Task: estimate the r2SCAN+rVV10 result for Er2CeRb3S6 (space group C2/m) (remark: 4f levels left out).
Answer: energy above hull 7 meV/atom, density 4.66 g/cm³ and net moment without the 4f moments of Er 0.00 μB per formula unit

Q: What does r2SCAN+SOC give for BiRbCl14 (space group P1)?
A: The valence spin splitting is 11 meV, the valence spin splitting coefficient α is 0.06 eV Å and the conduction spin splitting is 22 meV.

Q: What does r2SCAN meta-GGA give for ZnInF6 (space group R-3)?
A: The formation energy is -2.30 eV/atom.

Q: What does r2SCAN meta-GGA give for Sc2Cr4Ni3C3 (space group C2/c)?
A: The electrons per atom (filled shells, C 2p) is 3.2 and the band centre from the Fermi level (filled shells, C 2p) is -4.37 eV.

Q: What does r2SCAN meta-GGA give for AlFe8Zr3 (space group R3m)?
A: The plasma frequency is 2.64 eV, the rms Fermi velocity is 2.85 ×10⁵ m/s, the resistivity times mean free path is 22.2 ×10⁻¹⁶ Ω m², the lowest plasma frequency is 2.44 eV, the highest plasma frequency is 2.73 eV and the resistivity times mean free path along best axis is 20.7 ×10⁻¹⁶ Ω m².

Task: estimate the r2SCAN+SOC result for Ba3OSeS (space group P21/m).
Answer: valence spin splitting 0.00 meV, valence spin splitting coefficient α 0.00 eV Å, conduction spin splitting 0.00 meV and conduction spin splitting coefficient α 0.00 eV Å

Task: estimate the r2SCAN+rVV10 shifted to the HSE06 gap result for SnLiCsAs2 (space group C2/m).
Answer: refractive index at long wavelengths 2.88, electronic permittivity 8.27, refractive index at 589 nm 3.04, birefringence at long wavelengths 0.426, birefringence at 589 nm 0.275 and onset of direct absorption at 1 per μm 0.81 eV

Q: What does r2SCAN+rVV10 give for CuAsS (space group R-3m)?
A: The colour CIELAB (L*) is 53, the colour CIELAB (a*) is -3, the colour CIELAB (b*) is -9 and the colour CIELAB (C*) is 9.

Task: estimate the r2SCAN+rVV10 result for C8H4ClF3N4 (space group P212121).
Answer: electrons per atom (filled shells, Cl 3p) 5.0, band centre from the valence band top (filled shells, Cl 3p) -2.67 eV, electrons per atom (filled shells, F 2p) 5.1 and band centre from the valence band top (filled shells, F 2p) -5.53 eV

Q: What does r2SCAN meta-GGA give for Ni (space group R-3m)?
A: The permittivity at 633 nm (ε1) is -16 and the permittivity at 633 nm (ε2) is 22.

Task: estimate the r2SCAN meta-GGA result for Au2CaF8 (space group P4/mcc).
Answer: bulk over shear modulus 1.21, longitudinal sound speed 2.87 km/s, transverse sound speed 1.80 km/s, mean sound speed 1.98 km/s, Debye temperature 234 K and minimum lattice thermal conductivity 0.56 W/(m K)

Q: What does r2SCAN meta-GGA give for CrBaLi3N3 (space group R-3)?
A: The field gradient Vzz (N) is 0.95 ×10²¹ V/m², the field gradient's asymmetry (N) is 0.65, the quadrupole coupling size (N) is 0.471 MHz and the highest NQR line (N) is 0.429 MHz.

Task: estimate the r2SCAN+rVV10 result for C14H16N4S2Si (space group P-1).
Answer: energy above hull 235 meV/atom, cohesive energy 4.80 eV/atom and density 1.45 g/cm³

Q: What does r2SCAN meta-GGA give for In2Rh2Ba (space group P4/nmm)?
A: The electrons per atom (filled shells, Ba 5p) is 5.9, the band centre from the Fermi level (filled shells, Ba 5p) is -13.33 eV, the electrons per atom (filled shells, Rh 4d) is 8.6, the band centre from the Fermi level (filled shells, Rh 4d) is -1.82 eV, the electrons per atom (filled shells, In 5s) is 1.3 and the band centre from the Fermi level (filled shells, In 5s) is -5.67 eV.

Q: What does HSE06 hybrid DFT give for SnCs2I3Cl (space group Immm)?
A: The calculated least direct gap is 1.37 eV, the calculated band gap with spin-orbit coupling is 1.25 eV and the calculated least direct gap with spin-orbit coupling is 1.25 eV.

Task: estimate the r2SCAN meta-GGA result for PdMo5Nb6 (space group Immm).
Answer: interband ε2 (3 eV) 21 and interband ε2 (5 eV) 17